Relaxed structures from a DFT study of interstitial O near the interface of SiO2 on Si0.5Ge0.5(001) strained to Si

They can include metastable forms and reference structures, such as a clean host or a free molecule. Learned potentials proposed many of the starting structures, and made any amorphous part.

A periodic cell (Ge44H6O70Si89, charge -2), relaxed in HSE06:
209
Lattice="10.8886 0 0 0 10.8886 0 0.5626 0.159 30.5215" pbc="T T T"
O 2.867 8.152 0.139
O 8.371 2.667 0.259
Si 4.404 4.152 0.636
Si 1.7 7.076 0.598
Si 3.937 9.311 0.639
Si 1.322 1.225 0.713
Si 7.281 1.538 0.77
Si 7.509 7.348 0.779
Si 9.149 9.102 0.756
Si 9.437 3.778 0.857
Si 2.81 5.397 1.878
Si 8.309 5.491 2.013
Ge 0.143 8.222 1.971
Ge 5.623 8.226 1.953
Si 2.804 10.862 2.013
Ge 5.716 2.792 2.054
Si 8.28 10.819 2.119
Ge 0.108 2.626 2.176
Ge 4.206 6.766 3.32
Ge 4.211 1.382 3.366
Si 1.537 4.081 3.397
Ge 9.713 6.788 3.438
Si 1.488 9.545 3.442
Si 7.015 4.157 3.482
Si 6.879 9.556 3.488
Ge 9.616 1.267 3.565
Si 2.885 2.766 4.793
Ge 5.556 5.436 4.843
Si 2.876 8.176 4.755
Si 8.304 8.195 4.792
Si 8.317 2.766 4.864
Ge 0.176 5.393 4.858
Ge 0.145 10.812 4.932
Ge 5.533 10.901 4.879
Ge 1.553 1.381 6.231
Si 4.189 4.085 6.241
Ge 1.567 6.82 6.226
Ge 6.982 6.826 6.227
Si 4.157 9.509 6.227
Ge 6.959 1.401 6.263
Si 9.665 4.065 6.265
Si 9.6 9.494 6.268
Si 2.871 5.424 7.649
Si 8.303 5.407 7.625
Ge 5.589 8.219 7.638
Ge 11.025 8.185 7.635
Si 2.849 10.857 7.635
Ge 0.157 2.735 7.672
Ge 5.576 2.784 7.67
Si 8.289 10.869 7.653
Ge 4.188 1.356 9.035
Ge 9.637 6.79 9.029
Si 1.5 9.541 9.04
Ge 9.621 1.36 9.081
Si 1.544 4.083 9.053
Si 6.992 4.095 9.07
Ge 4.215 6.811 9.058
Si 6.938 9.569 9.067
Ge 11.034 5.409 10.43
Si 2.854 8.22 10.422
Si 8.296 8.197 10.404
Ge 5.607 0.064 10.488
Si 8.261 2.726 10.498
Si 2.885 2.75 10.451
Ge 5.611 5.422 10.482
Ge 11.011 10.844 10.485
Si 9.631 4.106 11.828
Ge 1.594 6.755 11.818
Si 9.627 9.451 11.84
Si 4.147 9.613 11.804
Ge 1.544 1.372 11.86
Si 4.265 4.029 11.878
Ge 6.998 6.843 11.883
Ge 7.11 1.243 12.014
Ge 11.068 2.83 13.205
Si 2.95 5.394 13.234
Ge 11.024 8.066 13.191
Ge 5.499 8.254 13.159
Ge 5.636 2.732 13.348
Si 8.325 5.416 13.284
Si 2.859 10.894 13.315
Si 8.471 10.584 13.545
Ge 9.636 1.47 14.529
Si 1.442 9.483 14.549
Si 1.599 4.107 14.624
Ge 4.234 6.859 14.622
Si 6.963 4.19 14.748
Ge 9.646 6.757 14.739
Si 6.714 9.539 14.69
Ge 4.159 1.423 14.805
O 9.41 9.665 14.816
Si 10.78 10.692 15.774
Si 2.774 8.197 15.949
Si 8.451 8.502 15.871
Si 8.321 2.744 15.997
Ge 11.106 5.361 16.07
Ge 5.807 5.783 16.125
Si 3.001 3.015 16.193
Ge 5.519 10.902 16.226
O 1.065 0.772 16.554
Si 10.085 3.582 17.255
Si 4.197 4.652 17.328
Si 7.272 1.186 17.414
Si 1.78 6.604 17.354
Si 3.947 9.555 17.421
Si 9.417 9.814 17.481
Si 0.794 1.916 17.639
O 2.266 2.622 17.654
Ge 7.076 7.259 17.69
O 3.015 5.663 17.891
O 8.355 0.097 17.988
H 3.015 10.431 18.184
O 4.972 4.03 18.628
H 9.759 4.008 18.633
O 6.725 2.042 18.7
O 1.037 7.25 18.659
O 9.909 9.006 18.839
Si 5.391 8.475 18.868
O 11.236 1.203 19.038
Si 6.28 3.445 19.357
O 7.531 4.476 19.426
O 9.578 6.414 19.53
Si 10.597 7.676 19.462
Si 7.969 6.051 19.625
O 5.944 9.797 19.733
O 4.776 7.497 20.065
Si 10.933 1.223 20.605
O 5.805 3.14 20.866
O 9.345 1.155 20.987
O 11.087 8.112 20.956
O 0.652 2.589 21.192
O 7.724 6.314 21.249
Si 5.652 10.38 21.203
O 4.677 0.777 21.273
O 0.715 10.773 21.25
O 3.24 2.923 21.552
Si 4.718 2.329 21.718
Si 4.58 7.666 21.652
O 7.052 10.859 21.84
O 1.601 4.953 21.906
Si 10.955 9.428 21.874
O 3.054 7.263 22.018
Si 8.606 0.227 22.094
Si 1.766 3.331 22.072
O 4.933 9.199 22.065
O 9.377 9.697 22.144
O 5.526 6.692 22.529
Si 7.022 6.111 22.677
Si 2.332 6.068 22.816
O 6.986 4.555 23.16
O 5.227 2.506 23.254
O 0.796 9.169 23.291
O 8.738 0.942 23.537
O 1.486 2.844 23.587
O 3.464 5.239 23.626
O 1.334 6.683 23.924
O 7.735 6.948 23.88
Si 6.205 3.484 24.089
H 1.951 3.263 24.314
Si 0.677 8.059 24.446
O 10.038 7.754 24.787
O 7.212 2.549 24.941
Si 8.104 1.203 24.982
O 5.325 4.32 25.166
Si 3.926 5.107 25.15
Si 8.6 7.216 25.209
O 7.211 10.802 25.438
O 2.746 4.218 25.829
O 4.072 6.558 25.831
O 1.389 8.601 25.776
O 9.339 1.452 25.999
O 8.75 5.819 26.032
O 7.964 8.361 26.177
O 5.453 8.826 26.212
Si 6.896 9.553 26.424
H 2.834 10.593 26.364
O 0.787 2.669 26.676
Si 4.566 7.654 26.912
Si 2.157 9.422 26.93
Si 10.174 2.225 27.133
Si 2.056 3.558 27.126
O 9.391 3.608 27.483
Si 9.003 5.188 27.498
O 3.271 8.392 27.546
O 3.161 2.624 27.837
O 5.336 4.156 27.924
O 6.916 10.172 27.928
O 5.437 6.835 28.015
O 1.099 9.934 28.045
O 1.641 4.752 28.115
O 10.22 6.027 28.19
O 10.356 1.159 28.345
O 5.405 1.46 28.27
O 7.637 5.359 28.338
Si 4.604 2.836 28.529
Si 6.053 5.454 28.601
Si 6.174 0.233 29.01
Si 0.602 5.527 29.073
Si 11.033 10.752 29.065
O 9.93 9.741 29.694
O 1.43 6.713 29.788
O 5.11 10.221 29.831
H 7.778 7.273 29.869
O 7.263 0.915 29.977
O 4.436 3.158 30.103
O 10.903 4.482 30.135
O 5.774 5.391 30.199
H 2.492 2.276 30.251
O 0.975 0.342 30.354

A periodic cell (Ge44H6O70Si89, charge -2), relaxed in HSE06:
209
Lattice="10.8886 0 0 0 10.8886 0 0.5626 0.159 30.5215" pbc="T T T"
O 2.87 8.151 0.139
O 8.373 2.667 0.259
Si 4.404 4.151 0.633
Si 1.702 7.076 0.596
Si 3.939 9.31 0.638
Si 1.324 1.224 0.711
Si 7.282 1.538 0.768
Si 7.512 7.347 0.776
Si 9.152 9.101 0.754
Si 9.44 3.778 0.856
Si 2.811 5.396 1.876
Si 8.312 5.491 2.011
Ge 0.145 8.221 1.969
Ge 5.626 8.224 1.951
Si 2.807 10.861 2.011
Ge 5.717 2.793 2.051
Si 8.281 10.819 2.116
Ge 0.11 2.624 2.175
Ge 4.207 6.765 3.317
Ge 4.213 1.382 3.363
Si 1.538 4.081 3.394
Ge 9.716 6.788 3.436
Si 1.491 9.544 3.44
Si 7.017 4.157 3.479
Si 6.882 9.556 3.485
Ge 9.618 1.265 3.563
Si 2.887 2.766 4.79
Ge 5.558 5.435 4.839
Si 2.878 8.175 4.753
Si 8.308 8.196 4.79
Si 8.319 2.767 4.861
Ge 0.178 5.393 4.857
Ge 0.147 10.809 4.929
Ge 5.534 10.9 4.876
Ge 1.551 1.383 6.226
Si 4.19 4.086 6.238
Ge 1.57 6.819 6.225
Ge 6.981 6.83 6.222
Si 4.157 9.511 6.225
Ge 6.961 1.4 6.257
Si 9.664 4.068 6.263
Si 9.608 9.49 6.268
Si 2.873 5.423 7.648
Si 8.306 5.418 7.62
Ge 0.144 8.181 7.64
Ge 5.586 8.218 7.636
Si 2.841 10.856 7.63
Si 8.294 10.868 7.644
Ge 0.158 2.739 7.668
Ge 5.579 2.783 7.663
Ge 4.176 1.363 9.023
Ge 9.643 6.788 9.034
Si 1.506 9.539 9.047
Ge 9.634 1.347 9.073
Si 1.544 4.086 9.053
Si 6.986 4.109 9.057
Ge 4.213 6.813 9.059
Si 6.954 9.559 9.057
Ge 11.04 5.41 10.439
Si 2.856 8.215 10.434
Si 8.306 8.197 10.411
Ge 5.574 10.917 10.449
Si 2.876 2.75 10.451
Si 8.296 2.76 10.46
Ge 5.61 5.429 10.482
Ge 11.014 10.836 10.495
Si 9.65 4.095 11.843
Ge 1.55 6.798 11.837
Si 4.166 9.592 11.824
Ge 1.546 1.37 11.868
Ge 6.959 1.391 11.896
Si 4.227 4.065 11.868
Ge 7.004 6.839 11.884
Si 9.603 9.478 11.864
Ge 11.052 2.792 13.236
Si 2.919 5.424 13.235
Ge 10.985 8.107 13.247
Ge 5.546 8.265 13.193
Si 8.323 5.399 13.277
Si 8.254 10.816 13.252
Si 2.881 10.895 13.308
Ge 5.572 2.787 13.369
Ge 9.608 1.374 14.52
Si 1.601 4.094 14.627
Ge 4.254 6.852 14.624
Si 1.486 9.496 14.558
Ge 9.625 6.725 14.75
Si 6.837 9.567 14.669
Ge 4.162 1.411 14.822
Si 6.968 4.184 14.754
O 9.596 9.541 14.946
Si 10.761 10.623 15.78
Si 2.796 8.188 15.945
Si 8.546 8.54 15.891
Si 8.326 2.712 15.974
Ge 11.107 5.348 16.07
Ge 5.811 5.769 16.137
Si 2.996 3.004 16.209
Ge 5.569 10.887 16.199
O 1.017 0.812 16.498
Si 10.069 3.577 17.248
Si 4.183 4.655 17.34
Si 7.27 1.197 17.428
Si 1.766 6.615 17.35
Si 3.979 9.556 17.396
Si 0.77 1.91 17.63
Si 9.422 9.845 17.574
O 2.25 2.604 17.659
Ge 7.082 7.273 17.681
O 3 5.672 17.89
O 8.344 0.128 18.053
H 3.05 10.47 18.119
H 9.695 4.006 18.611
O 1.013 7.278 18.644
O 6.692 2.069 18.686
O 4.947 4.058 18.657
Si 5.391 8.47 18.872
O 9.88 9.028 18.941
O 11.233 1.174 19.026
Si 6.263 3.464 19.364
O 7.516 4.49 19.432
O 9.577 6.412 19.543
Si 10.592 7.678 19.493
Si 7.963 6.064 19.628
O 5.948 9.789 19.74
O 4.757 7.502 20.067
Si 10.941 1.202 20.596
O 5.806 3.143 20.876
O 9.357 1.139 20.991
O 11.11 8.083 20.989
O 0.665 2.573 21.173
Si 5.66 10.372 21.21
O 0.727 10.756 21.248
O 4.69 0.773 21.278
O 7.72 6.325 21.254
O 3.244 2.913 21.561
Si 4.724 2.324 21.726
Si 4.573 7.665 21.656
O 7.063 10.842 21.847
O 1.602 4.943 21.899
Si 10.971 9.415 21.886
O 3.048 7.261 22.025
Si 8.617 0.213 22.098
Si 1.766 3.32 22.064
O 4.933 9.195 22.072
O 9.393 9.686 22.159
O 5.518 6.687 22.531
Si 7.016 6.113 22.68
Si 2.327 6.059 22.814
O 6.987 4.556 23.161
O 5.233 2.499 23.261
O 0.81 9.168 23.308
O 8.743 0.938 23.538
O 1.473 2.837 23.579
O 3.46 5.231 23.625
O 1.326 6.669 23.923
O 7.726 6.949 23.886
Si 6.209 3.483 24.091
H 1.939 3.256 24.305
Si 0.678 8.047 24.45
O 10.035 7.749 24.784
O 7.22 2.551 24.943
Si 8.108 1.202 24.982
Si 3.926 5.105 25.147
O 5.327 4.319 25.166
Si 8.598 7.215 25.209
O 7.212 10.803 25.44
O 2.747 4.217 25.83
O 4.074 6.557 25.828
O 1.386 8.573 25.79
O 9.343 1.448 26
O 8.749 5.817 26.034
O 7.967 8.361 26.18
O 5.456 8.825 26.21
H 2.827 10.578 26.347
Si 6.898 9.552 26.423
O 0.79 2.667 26.675
Si 4.57 7.651 26.908
Si 2.156 9.41 26.929
Si 10.178 2.223 27.132
Si 2.058 3.557 27.125
O 9.395 3.606 27.485
Si 9.005 5.185 27.498
O 3.277 8.39 27.549
O 3.162 2.623 27.838
O 5.339 4.153 27.924
O 6.918 10.17 27.929
O 5.443 6.832 28.01
O 1.104 9.931 28.046
O 1.643 4.75 28.116
O 10.222 6.025 28.191
O 10.361 1.158 28.346
O 5.407 1.458 28.268
O 7.641 5.354 28.343
Si 4.606 2.833 28.527
Si 6.056 5.452 28.599
Si 6.177 0.232 29.008
Si 0.605 5.526 29.072
Si 11.038 10.75 29.064
O 9.934 9.74 29.692
O 1.433 6.713 29.786
O 5.114 10.221 29.833
H 7.781 7.272 29.867
O 7.266 0.916 29.975
O 4.439 3.154 30.103
O 10.908 4.482 30.138
H 2.492 2.276 30.249
O 5.774 5.391 30.197
O 0.979 0.338 30.355

A periodic cell (Ge44H6O70Si89, charge +1, net moment 1 μB), relaxed in HSE06:
209
Lattice="10.8886 0 0 0 10.8886 0 0.5626 0.159 30.5215" pbc="T T T"
O 2.843 8.117 0.153
O 8.363 2.629 0.268
Si 4.367 4.117 0.633
Si 1.675 7.041 0.582
Si 3.91 9.282 0.621
Si 1.284 1.185 0.706
Si 7.475 7.299 0.732
Si 9.107 9.061 0.7
Si 7.263 1.51 0.762
Si 9.44 3.741 0.826
Si 2.777 5.361 1.872
Ge 0.094 8.18 1.937
Ge 5.599 8.177 1.919
Ge 5.679 2.743 2.037
Si 8.282 5.446 1.97
Si 2.77 10.816 2
Si 8.256 10.765 2.095
Ge 0.104 2.603 2.168
Ge 4.183 1.327 3.337
Ge 4.182 6.722 3.28
Si 1.516 4.044 3.385
Si 6.992 4.102 3.433
Ge 9.679 6.734 3.398
Si 1.45 9.485 3.401
Ge 9.605 1.211 3.514
Si 6.853 9.496 3.453
Si 2.837 8.111 4.719
Si 2.853 2.701 4.771
Si 8.285 2.697 4.817
Ge 0.132 5.337 4.832
Ge 5.521 5.37 4.791
Si 8.261 8.119 4.766
Ge 5.494 10.831 4.844
Ge 0.105 10.737 4.899
Ge 1.509 1.306 6.18
Ge 6.931 1.322 6.205
Si 4.164 4.023 6.19
Si 9.622 3.992 6.213
Ge 6.927 6.74 6.182
Ge 1.531 6.751 6.182
Si 4.113 9.44 6.178
Si 9.566 9.412 6.223
Ge 5.545 2.704 7.613
Ge 10.995 2.652 7.624
Si 2.833 5.347 7.603
Si 8.245 5.313 7.58
Ge 5.517 8.12 7.593
Ge 10.984 8.096 7.603
Si 2.791 10.77 7.591
Si 8.246 10.777 7.603
Ge 4.137 1.283 8.943
Ge 9.596 1.243 9.017
Si 1.505 3.996 8.98
Si 6.943 3.998 9.029
Ge 4.145 6.729 9.03
Ge 9.581 6.686 8.961
Si 6.904 9.443 8.985
Si 1.451 9.453 9
Si 8.249 2.612 10.432
Si 2.831 2.654 10.376
Ge 5.559 5.338 10.435
Ge 10.962 5.287 10.356
Si 2.758 8.119 10.414
Si 8.242 8.074 10.352
Ge 5.497 10.785 10.354
Ge 10.978 10.753 10.468
Ge 6.872 1.213 11.814
Ge 1.526 1.288 11.816
Si 9.631 3.941 11.774
Si 4.164 3.964 11.779
Ge 1.401 6.69 11.774
Ge 6.957 6.731 11.838
Si 9.542 9.367 11.782
Si 4.084 9.513 11.754
Si 2.783 5.299 13.105
Ge 5.484 8.203 13.104
Ge 5.504 2.623 13.234
Ge 11.023 2.654 13.228
Si 8.322 5.259 13.172
Ge 10.849 7.999 13.229
Si 8.16 10.626 13.18
Si 2.836 10.818 13.278
Ge 9.547 1.161 14.43
Ge 4.107 6.746 14.4
Si 6.966 3.948 14.542
Si 1.427 9.369 14.48
Si 1.547 4.032 14.611
Si 6.822 9.353 14.69
Ge 4.182 1.306 14.789
Ge 9.51 6.592 14.754
Ge 5.831 5.679 15.7
Si 10.79 10.546 15.739
Si 8.349 2.577 15.89
Si 7.511 7.391 15.882
Si 2.792 8.098 15.867
Si 3.063 2.991 16.131
Ge 11.107 5.331 16.108
Ge 5.652 10.836 16.206
O 9.761 9.528 16.524
O 0.758 0.52 16.798
Si 10.06 3.504 17.187
Si 4.319 4.706 17.255
Si 3.988 9.497 17.285
Si 1.822 6.604 17.367
Si 7.332 1.215 17.492
O 2.266 2.458 17.485
Si 0.763 1.862 17.7
O 3.101 5.666 17.795
H 3.018 10.411 17.946
Si 9.029 9.55 17.996
O 8.418 0.171 18.161
Ge 7.435 7.845 18.213
H 9.557 3.899 18.518
O 5.123 4.189 18.556
O 6.863 2.237 18.671
O 1.214 7.292 18.711
Si 5.362 8.686 18.952
O 10.187 9.124 19.057
O 0.472 1.331 19.18
Si 6.398 3.624 19.364
O 7.591 4.741 19.417
O 9.821 6.475 19.645
Si 10.851 7.744 19.629
O 5.684 10.105 19.715
Si 8.209 6.211 19.808
O 4.849 7.627 20.093
Si 11.032 1.328 20.746
O 5.892 3.286 20.846
O 9.435 1.232 21.056
O 0.456 8.187 21.104
O 0.713 2.72 21.293
Si 5.641 10.543 21.271
O 4.728 0.958 21.436
O 7.945 6.414 21.396
O 0.827 10.883 21.383
O 3.322 3.135 21.492
Si 4.665 7.767 21.703
O 7.143 10.874 21.725
Si 4.784 2.537 21.753
O 1.65 5.081 21.992
Si 11.079 9.523 21.995
Si 8.669 0.259 22.109
Si 1.864 3.464 22.127
O 3.153 7.349 22.065
O 5.001 9.305 22.104
O 9.473 9.74 22.131
O 5.65 6.778 22.501
Si 7.135 6.222 22.783
Si 2.421 6.175 22.895
O 5.27 2.738 23.277
O 7.111 4.67 23.25
O 0.83 9.29 23.45
O 8.712 0.941 23.562
O 1.688 2.893 23.619
O 3.562 5.334 23.677
O 1.45 6.804 24.007
O 7.775 7.098 23.976
Si 6.289 3.614 24.167
H 2.148 3.298 24.358
Si 0.745 8.136 24.57
O 10.119 7.755 24.89
Si 8.095 1.22 25.014
O 7.244 2.595 24.974
O 5.422 4.454 25.246
Si 3.975 5.159 25.215
Si 8.66 7.282 25.309
O 7.181 10.834 25.461
O 2.812 4.197 25.827
O 4.027 6.589 25.939
O 1.441 8.66 25.908
O 9.341 1.431 26.02
O 8.731 5.853 26.083
O 5.507 8.794 26.218
O 8.052 8.441 26.268
Si 6.915 9.575 26.451
H 2.887 10.669 26.462
O 0.785 2.667 26.636
Si 4.598 7.681 26.98
Si 2.23 9.491 27.035
Si 10.186 2.223 27.13
Si 2.051 3.551 27.096
O 9.403 3.605 27.485
Si 8.984 5.173 27.525
O 3.356 8.475 27.648
O 3.117 2.609 27.852
O 5.277 4.161 27.956
O 6.897 10.184 27.954
O 1.613 4.76 28.061
O 5.468 6.843 28.073
O 10.179 6.02 28.248
O 1.179 9.981 28.168
O 5.373 1.464 28.287
O 10.377 1.174 28.362
O 7.617 5.291 28.374
Si 4.555 2.829 28.538
Si 6.038 5.435 28.628
Si 6.138 0.235 29.014
Si 0.592 5.498 29.055
Si 11.006 10.758 29.096
O 9.887 9.71 29.652
O 1.426 6.676 29.78
H 7.734 7.223 29.828
O 5.078 10.218 29.842
O 7.233 0.9 29.987
O 4.369 3.133 30.12
O 10.937 4.427 30.129
H 2.445 2.158 30.176
O 5.76 5.356 30.233
O 0.819 0.319 30.481
